{"formula": "Ba2 Bi2 O7", "sg": "C2/m", "case": "-1.2% isotropic strain within the (010) plane", "xc": "evGW0@r²SCAN", "calculated band gap [eV]": 3.28}
{"formula": "C8H20Cu2I2N4S4", "sg": "P-1", "case": "external pressure of 2 GPa", "xc": "M06", "calculated band gap [eV]": 3.99}
{"formula": "Ge2 Pd2 Ru5 Si2", "sg": "P3m1", "case": "in the unit cell of Ru5Ni2Si2Ge2", "xc": "r2SCAN", "calculated band gap [eV]": 0.00}
{"formula": "O6 Sr1 Te1 Zr1", "sg": "P312", "case": "external pressure of 6 GPa", "xc": "HSE06", "calculated band gap [eV]": 4.78}
{"formula": "Fe7InCN", "sg": "F-43m", "xc": "HSE06", "calculated band gap [eV]": 0.00}
{"formula": "Br5 Ni1 Rb2", "sg": "I4mm", "xc": "PBE0-1/3", "calculated band gap [eV]": 1.84}
{"formula": "Cu8 Sn1", "sg": "I4/mmm", "xc": "r2SCAN", "calculated band gap [eV]": 0.00}
{"formula": "CHF3", "sg": "P63", "case": "at 3 GPa", "xc": "LDA", "calculated band gap [eV]": 9.74}
{"formula": "Cd1 Mg2 Se4 Sn1", "sg": "C2/m", "xc": "HSE06", "calculated band gap [eV]": 0.80}
{"formula": "Al1 In2 O6 Sc1", "sg": "C2/m", "xc": "GW (G0W0 from HSE06)", "calculated band gap [eV]": 3.67}
{"formula": "SrHgAs", "sg": "P-6m2", "xc": "vdW-DF", "calculated band gap [eV]": 0.00}
{"formula": "Al2 Bi1 In8 P8 Sb1", "sg": "Pm", "xc": "HSE06", "calculated band gap [eV]": 0.57}
{"formula": "AgNi2VS4", "sg": "P-42m", "xc": "HSE06", "remark": "doubtful", "calculated band gap [eV]": 1.23}
{"formula": "Ta6HgAu", "sg": "P4/mmm", "xc": "r2SCAN", "calculated band gap [eV]": 0.00}
{"formula": "Ga1 Hf2 Ni4 Zn1", "sg": "P312", "xc": "r2SCAN", "calculated band gap [eV]": 0.00}
{"formula": "Al4 Cr1", "sg": "I4/m", "case": "alternating spin-up and spin-down (001) planes", "xc": "HSE06", "calculated band gap [eV]": 0.00}